Calculated properties

According to DFT-LDA, SnTe₃ in P4/mmm (remark: doubtful) has a density of states within about 0.2 eV of the Fermi level of 0.513 states/eV per atom and a mean Fermi velocity of 9.468 10⁵ m/s. At the DFT (PBEsol) level, Sc6AsN5 in P31m (-0.5% biaxial strain in the (0001) plane) shows a calculated band gap of 1.7 eV. According to HSE06 hybrid DFT, In₃Zn₃Ag₂ in R32 has a formation energy of 0.0 eV/atom. At the HSE06 hybrid DFT level, La2Y3LuO9 in P3m1 (-1.6% biaxial strain in the (10-10) plane) shows a calculated smallest direct gap of 5.521 eV, an energy relative to the unstrained cell of 2.168 meV/atom and a mean in-plane stress, positive in tension of -1.511 GPa. At the rev-vdW-DF2 level, SiSb₄Te₇ in P3̄m1 shows a formation energy of -0.1 eV/atom. At the PET-MAD-S 1.6 (machine-learned potential) level, Al₂WTi₂ in P4/mbm shows an elastic constant C44 of 120.5 GPa and a Poisson's ratio (Hill average) of 0.270. According to r2SCAN meta-GGA, FeMgCl₆ in R3̄ (alternating spin-up and spin-down (101̄1) planes) (remark: doubtful: it includes the strain energy of another functional's geometry) has an energy relative to the ferromagnetic start of -12.53 meV per Fe atom. According to HISS, SnZrCa₂O₆ in Pmm2 has a calculated band gap of 5.8 eV. According to r2SCAN meta-GGA, CoLaH₅ in Immm (at 8 GPa) has a longest distance from H to its first shell of neighbours of 1.857 Å and a change in volume of -7.753 %. At the r2SCAN meta-GGA level, B₂Al₅As₄Sb₃ in R3m shows a calculated band gap of 0.0 eV. According to LAK, Pd₂ZrMg in P4/mmm has a volume of 19 Å³/atom. At the r2SCAN meta-GGA level, Ga₄MgCa in P6/mmm shows a density of states within about 0.2 eV of the Fermi level of 0.376 states/eV per atom. At the PET-OMAD-S (machine-learned potential) level, CsAuBr2 in P4/nmm shows a formation energy of -0.9 eV/atom. According to DFT (PBEsol), NiCo₃ in I4/mmm (at 2 GPa) has a volume of 10 Å³/atom. At the r2SCAN meta-GGA level, MgPbS₂ in P3m1 (at 8 GPa) shows a change in volume of -13.71 %. According to rVV10, C₅H₅BrNO₄Re in P1̄ has a lowest optical phonon at the zone centre (negative if imaginary) of 19.93 cm⁻¹. At the HSE06+D3 level, orthorhombic SiS₂ (-1% strain applied along the [001] axis) shows a longest distance from S to its first shell of neighbours of 2.122 Å and a mean transverse strain of 0.034 %. According to revTPSS, CoRuAl in I4mm has a density of states within about 0.2 eV of the Fermi level of 0.660 states/eV per atom, a mean Fermi velocity of 3.249 10⁵ m/s, a spin polarisation near the Fermi level of 20.35 % and a largest spin moment on one atom of 1.439 μB. At the SevenNet-l3i5 (machine-learned potential) level, Co₇Mo in P6̄m2 shows an elastic constant C44 of 77.89 GPa, a Poisson's ratio (Hill average) of 0.305, a longitudinal speed of sound in a polycrystal of 5.729 km/s, a transverse speed of sound in a polycrystal of 3.035 km/s and an elastic Debye temperature of 452.0 K. At the PET-OMAD-S+D3(BJ) (machine-learned potential) level, Hf₂LiN₃ in P3̄m1 shows a shear modulus (Hill average) of 105.5 GPa, a Young's modulus (Hill average) of 259.4 GPa, an elastic constant C11 of 448.6 GPa, an elastic constant C12 of 120.2 GPa, an elastic constant C13 of 45.58 GPa and an elastic constant C33 of 225.8 GPa. At the LMBJ level, ordered NaSe₀.₅S₀.₅ in P6₃mc (+1.6% (101̄0) biaxial strain) shows a hole mass (harmonic mean over directions) of 1.423 m_e. According to TM, ZrPdAuTl in F-43m has a volume of 19 Å³/atom. At the PBEsol+DMFT level, Zn₄Ag₃Mn in P4/mmm shows a largest lasting moment of a d shell in the paramagnet of 2.813 μB and a largest instantaneous moment of a d shell of 3.104 μB. According to DFT (PBEsol), L12 Pd3Sn in Pm-3m (-3% biaxial strain in the (111) plane) has a calculated band gap of 0.0 eV.